At the r2SCAN+rVV10 level, tris(acetylacetonato)ruthenium adsorbed on a full inhibitor layer of butanethiol (bound by BuSH → C4H9S* + ½ H2; 5.7 per nm²), less one molecule per cell, on bare Ru(0001) (1.57 nm² cell) shows a closest approach of the molecule's C to any inhibitor H atom of 2.47 angstrom, a Δz of the precursor's Ru from the undisturbed layer's top heavy atom, positive above it of 1.7 angstrom and a Bader charge of the adsorbate of -0.21 e.
At the transition-state theory on optB88-vdW//r2SCAN+rVV10 level, the reaction Ru(tmm)(CO)3 → Ru(tmm)(CO)2* + CO (Ru(tmm)(CO)3 = tricarbonyl(trimethylenemethane)ruthenium) at a full inhibitor layer of octylphosphonic acid (bound by OctPO3H2 + OH* → PC8H18O3* + H2O; 4.1 per nm²), less one molecule per cell, on amorphous SiO2 with 4.1 OH per 100 Å² of surface (A = 1.45 nm², P = 10 Pa) (remark: not checked against measurements; a higher saddle may lie on the way; from a constrained structure, not a true saddle; one patch of a glass that a learned potential made; the reference layer relaxed to a lower form; the slab has a lower form; with estimated vibrations) shows a log10 of the rate constant from the adsorbed state in s⁻¹ at 250 °C of -11.4.
At the transition-state theory on HSE06-D3(BJ)//r2SCAN+rVV10 level, the reaction O-[C4H12NSi]* + MoO2Cl2 → O-MoOCl2(O[C4H12NSi])* at a full inhibitor layer of bis(dimethylamino)dimethylsilane (bound by SiMe2(NMe2)2 + H* → SiC4H12N* + C2H7N; 1.7 per nm²) on amorphous HfO2 with 6.7 OH per 100 Å² of surface (A = 1.19 nm², P = 10 Pa) (remark: not checked against measurements; an unconfirmed saddle; one patch of a glass that a learned potential made; the product can fall back, so it assumes a further step that takes 1 s; with estimated vibrations) shows a common logarithm of the net per-site reaction rate in s⁻¹ at 250 °C, competition from other reactions ignored of -11.5, a common logarithm of the net per-site reaction rate in s⁻¹ at 400 °C, competition from other reactions ignored of -7.3 and a common logarithm of the net per-site reaction rate in s⁻¹ at 550 °C, competition from other reactions ignored of -6.9.
According to r2SCAN+rVV10, MoCl5 adsorbed on a full inhibitor layer of 2,2,6,6-tetramethyl-3,5-heptanedione (enol) (bound by Hthd → C11H19O2* + ½ H2; 1.7 per nm²) on clean TiN (100) facet (1.78 nm² periodic slab model) has a d(Cl_ads–Ti_surf), shortest of 2.37 angstrom, a Δz of the precursor's Mo from the undisturbed layer's top heavy atom, positive above it of -3.3 angstrom and a Bader charge of the adsorbate of -1.60 e.
At the RPBE//r2SCAN+rVV10 level, H2O adsorbed on a full inhibitor layer of 1,3-dimethylimidazol-2-ylidene (bound by IMe → C5H7N2* + ½ H2; 3.4 per nm²) on bare Cu(111) surface (1.48 nm² periodic slab model) (remark: r2SCAN+rVV10 missed its lab check on layers' densities and losses) shows an energy change on adsorption of the intact molecule (negative if bound) of -0.03 eV.
At the transition-state theory on optB88-vdW//r2SCAN+rVV10 level, the reaction MoO2Cl2 → MoO2Cl2* (between the inhibitors) at a full inhibitor layer of butanethiol (bound by BuSH → C4H9S* + ½ H2; 6.1 per nm²), less one molecule per cell, on bare W(110) (1.48 nm² cell, gas at 10 Pa) (remark: not checked against measurements; from a constrained structure, not a true saddle; the adsorbed precursor is ionized, so this holds only at about one per cell; the inhibitors move aside, over an unknown barrier; the reference layer relaxed to a lower form; the top may be a constrained point on the way into the layer; with estimated vibrations) shows a common logarithm of the net per-site reaction rate in s⁻¹ at 250 °C, competition from other reactions ignored of 4.2, a common logarithm of the net per-site reaction rate in s⁻¹ at 400 °C, competition from other reactions ignored of 3.9 and a common logarithm of the net per-site reaction rate in s⁻¹ at 550 °C, competition from other reactions ignored of 3.4.